First-principles data

crystal, case, theory, remark, result
penetration of atomic phosphorus into the silicon-terminated (011) surface of PtSi, "b < a < c convention, P at 1.3 atoms/nm², from its ground-state adsorption site into its ground-state site within 2.37 Å", RPBE + harmonic transition-state theory on rescaled rev-vdW-DF2 geometries and vibrations, not checked against measurements; the saddle leads to a state with a displaced host atom, decimal logarithm of the rate constant k in reciprocal seconds at 200 °C -17.5; decimal logarithm of the rate constant k in reciprocal seconds at 300 °C -12.3; decimal logarithm of the rate constant k in reciprocal seconds at 400 °C -8.6
H diffusion into the stepped Rh(211) surface, "without tunnelling corrections, from the most favourable site in the first 2.15 Å below the surface to the most favourable one 2.15–4.3 Å deep, 1.4 H atoms/nm²", RPBE + harmonic transition-state theory on rescaled rev-vdW-DF2 geometries and vibrations, the same calculation in rev-vdW-DF2 missed its lab check, decimal logarithm of the rate constant k in reciprocal seconds at 200 °C 6.8; decimal logarithm of the rate constant k in reciprocal seconds at 300 °C 7.9; decimal logarithm of the rate constant k in reciprocal seconds at 400 °C 8.6
inward migration of atomic oxygen at the (10-11) surface of ruthenium, "from the most stable adsorbed state of O to its most stable absorbed state at depth ≤ 2.15 Å, at 1.5 atoms/nm²", RPBE + harmonic transition-state theory on rescaled rev-vdW-DF2 geometries and vibrations, the same calculation in rev-vdW-DF2 missed its lab check, decimal logarithm of the rate constant k in reciprocal seconds at 200 °C -21.9; decimal logarithm of the rate constant k in reciprocal seconds at 300 °C -15.8; decimal logarithm of the rate constant k in reciprocal seconds at 400 °C -11.5
vitreous ZnSnO3, "reaction Sn-O + H2 → Sn-H + H-O of one molecule with one Sn-O bond, for one 1.96 Å bond chosen for a low-energy transition state, attacked Sn bonded to 5 O, leaving O bonded to 2 Zn and 1 Sn at 104° and 124° to that bond", transition-state theory on r2SCAN+rVV10, not checked against measurements; a learned potential made the glass; the search is unsure in glasses with a metal; reducing the cations instead may be far more favourable; the attacked bond doesn't fully break; a higher saddle may lie on the way; no tunnelling or back reaction, base-10 logarithm of the unimolecular rate constant in s⁻¹ for reaction of the pre-reactive complex at 400 °C 10.3; base-10 logarithm of the unimolecular rate constant in s⁻¹ for reaction of the pre-reactive complex at 900 °C 11.4
near-surface diffusion of H away from the bulk in Si/Ti-terminated Ti5Si3(0001), "hydrogen coverage 2.1 nm⁻², from the most favorable site 2.15–4.3 Å beneath the surface to the most favorable one at most 2.15 Å beneath it, neglecting quantum tunneling", rev-vdW-DF2 + harmonic transition-state theory, not checked against measurements, decimal logarithm of the rate constant k in reciprocal seconds at 200 °C 7.9; decimal logarithm of the rate constant k in reciprocal seconds at 300 °C 8.8; decimal logarithm of the rate constant k in reciprocal seconds at 400 °C 9.4
vitreous WO3, "reaction W-O + H2O → W-OH + H-O of one molecule with one W-O bond, one bond selected for low E_product, r = 1.84 Å, θ(W–O–W) = 122°, nearest neighbors of attacked W: 4 O, of leaving O: 2 W", transition-state theory on r2SCAN+rVV10, "not checked against measurements; a learned potential made the glass; other bonds change too; its cells are open ones, with large voids; may be several orders of magnitude too high; the search is unsure in glasses with a metal; no tunnelling or back reaction", "base-10 logarithm of the unimolecular rate constant in s⁻¹ for reaction of the pre-reactive complex at 25 °C 5.3; log₁₀ of the pseudo-first-order rate constant per bond in s⁻¹, in equilibrium with gas at 1 bar and 25 °C 5.2"
outward C diffusion at the N-terminated (10-11) surface of ε-TaN, "initial state: most stable subsurface site down to 2.15 Å, final state: most stable surface site, 1.2 C atoms nm⁻²", BEEF-vdW + harmonic transition-state theory on rescaled rev-vdW-DF2 geometries and vibrations, "not checked against measurements; a host atom moved far off its site; metastable, as a structure with a displaced host atom lies lower; rough, as the saddle is mainly a motion of other atoms", decimal logarithm of the rate constant k in reciprocal seconds at 200 °C 0.8; decimal logarithm of the rate constant k in reciprocal seconds at 300 °C 2.9; decimal logarithm of the rate constant k in reciprocal seconds at 400 °C 4.4
vitreous As2Se3, "reaction As-Se + H2 → As-H + H-Se of one molecule with one As-Se bond, for one representative 2.42 Å As–Se bond, attacked As coordinated by 3 Se, leaving Se by 2 As, As–Se–As angle 91°", transition-state theory on r2SCAN+rVV10, not checked against measurements; a learned potential made the glass; may be several orders of magnitude too high; the attacked bond doesn't fully break; no tunnelling or back reaction, "base-10 logarithm of the unimolecular rate constant in s⁻¹ for reaction of the pre-reactive complex at 25 °C -15.3; log₁₀ of the pseudo-first-order rate constant per bond in s⁻¹, in equilibrium with gas at 1 bar and 25 °C -22.0"
"SiCO glass without hydrogen (carbon content 9 at.%, represented by Si42C10O64)", "reaction Si-C + CH3OH → Si-OCH3 + H-C of one molecule with one Si-C bond, site: 1.97 Å Si–C bond selected for low product energy, Si coordinated by 3 O and 1 C, leaving C by 4 Si, angles to the bond 100°, 110° and 111°", transition-state theory on r2SCAN+rVV10, not checked against measurements; the glass is a bond-switching model; other bonds change too; may be several orders of magnitude too high; the highest of 3 saddles; the H passes by way of another atom; a higher saddle may lie on the way; no tunnelling or back reaction, "base-10 logarithm of the unimolecular rate constant in s⁻¹ for reaction of the pre-reactive complex at 25 °C -13.5; log₁₀ of the pseudo-first-order rate constant per bond in s⁻¹, in equilibrium with gas at 1 bar and 25 °C -13.6"
outward diffusion of chlorine at the Al-terminated γ-TiAl(110) surface, "indices of the four-atom cell, 1.5 Cl atoms/nm², from its most stable site up to 2.15 Å deep to that on the surface", rev-vdW-DF2 + harmonic transition-state theory, "not checked against measurements; metastable, as a structure with a displaced host atom lies lower; the saddle leads to a state with a displaced host atom", decimal logarithm of the rate constant k in reciprocal seconds at 200 °C 11.3; decimal logarithm of the rate constant k in reciprocal seconds at 300 °C 11.6; decimal logarithm of the rate constant k in reciprocal seconds at 400 °C 11.8
penetration of atomic nitrogen into the aluminum-terminated (110) surface of Al3Ti, "from the most stable adsorbed state of N to its most stable absorbed state at depth ≤ 2.15 Å, at 1.4 atoms/nm²", BEEF-vdW + harmonic transition-state theory on rescaled rev-vdW-DF2 geometries and vibrations, not checked against measurements, decimal logarithm of the rate constant k in reciprocal seconds at 200 °C 1.0; decimal logarithm of the rate constant k in reciprocal seconds at 300 °C 3.1; decimal logarithm of the rate constant k in reciprocal seconds at 400 °C 4.6
amorphous SiOCN with 11% H (modelled as Si40O40N18C10H14), "reaction Si-C + HBr → Si-Br + H-C of one molecule with one Si-C bond, at one 1.86 Å bond picked as typical, with the attacked Si bonded to 2 O, 1 N and 1 C, and the leaving C to 2 H and 2 Si at angles of 109°, 110° and 112° to the bond", transition-state theory on r2SCAN+rVV10, not checked against measurements; the glass is a bond-switching model; may be several orders of magnitude too high; the highest of 2 saddles; a higher saddle may lie on the way; no tunnelling or back reaction, "base-10 logarithm of the unimolecular rate constant in s⁻¹ for reaction of the pre-reactive complex at 25 °C -21.7; log₁₀ of the pseudo-first-order rate constant per bond in s⁻¹, in equilibrium with gas at 1 bar and 25 °C -21.7"
penetration of atomic fluorine into the silicon-terminated (011) surface of IrSi, "axes b < a < c, the most weakly bound atom of an adsorbed layer of 5.1 F atoms/nm² (4 per cell), with the others left on the surface, from its most stable site on the surface to that up to 2.15 Å deep", r2SCAN+rVV10 + harmonic transition-state theory on rescaled rev-vdW-DF2 geometries and vibrations, not checked against measurements; a lower route may have been missed, decimal logarithm of the rate constant k in reciprocal seconds at 200 °C -48.2; decimal logarithm of the rate constant k in reciprocal seconds at 300 °C -37.7; decimal logarithm of the rate constant k in reciprocal seconds at 400 °C -30.3
near-surface diffusion of O deeper into Co/Si-terminated CoSi(100), "O coverage 5.1 nm⁻² (4 per cell), least strongly bound atom, lowest-energy adsorption site → lowest-energy subsurface site (depth ≤ 2.15 Å), others stay on the surface", rev-vdW-DF2 + harmonic transition-state theory, "not checked against measurements; rough, as the saddle is mainly a motion of other atoms; the saddle leads to a state with another adatom moved", decimal logarithm of the rate constant k in reciprocal seconds at 200 °C -5.0; decimal logarithm of the rate constant k in reciprocal seconds at 300 °C -1.9; decimal logarithm of the rate constant k in reciprocal seconds at 400 °C 0.3
carbon in-diffusion at the Al-terminated (001) surface of θ-CuAl2, "1.4 C atoms/nm², from the lowest-energy site within 2.15 Å below the surface to the lowest-energy site at a depth of 2.15–5 Å", BEEF-vdW + harmonic transition-state theory on rescaled rev-vdW-DF2 geometries and vibrations, not checked against measurements, decimal logarithm of the rate constant k in reciprocal seconds at 200 °C 8.4; decimal logarithm of the rate constant k in reciprocal seconds at 300 °C 9.2; decimal logarithm of the rate constant k in reciprocal seconds at 400 °C 9.8
penetration of atomic fluorine into the silicon-terminated (111) surface of NiSi2, "F coverage 9.8 nm⁻² (5 per cell), least strongly bound atom, lowest-energy adsorption site → lowest-energy subsurface site (depth ≤ 2.58 Å), others stay on the surface", BEEF-vdW + harmonic transition-state theory on rescaled rev-vdW-DF2 geometries and vibrations, "not checked against measurements; metastable, as a structure with another adatom moved lies lower; a lower minimum on the outer side makes the barrier from there higher; the saddle leads to a state with another adatom moved", decimal logarithm of the rate constant k in reciprocal seconds at 200 °C -11.8; decimal logarithm of the rate constant k in reciprocal seconds at 300 °C -7.6; decimal logarithm of the rate constant k in reciprocal seconds at 400 °C -4.7